DFT results

| compound | case | theory | remark | E_vac − E_VBM [eV] |
|---|---|---|---|---|
| SnPtTe4 | two-dimensional structure, +2.4% biaxial strain in its plane | PBEsol | - | 4.90 |
| HfZrP2F2 | two-dimensional structure | PBEsol | doubtful | 5.85 |
| NiBr2 | two-dimensional structure, +1% uniaxial strain in its plane, at right angles to a shortest lattice vector | PBE | - | 5.85 |
| Sb4S3Se3 | two-dimensional structure, +1% biaxial strain in its plane | HSE06 | doubtful | 6.07 |
| InBr | two-dimensional structure | r2SCAN | - | 5.38 |
| MnTiCl6 | two-dimensional structure, -2.4% biaxial strain in its plane | PBE+D2 | - | 6.14 |
| GeSb2Te4 | two-dimensional structure | r2SCAN | - | 5.01 |
| BiSbTe3 | sheet | PBEsol | - | 5.16 |
| HfPtS2Te2 | sheet, +2% uniaxial strain in its plane, at right angles to a shortest lattice vector | r2SCAN | doubtful | 4.56 |
| ZrNCl | sheet, +1.2% biaxial strain in its plane | HSE06@PBE | - | 7.17 |
| CrMoO6 | two-dimensional structure, -1% biaxial strain in its plane | LDA | doubtful | 8.66 |
| ScSbSe3 | two-dimensional structure | r2SCAN | - | 5.64 |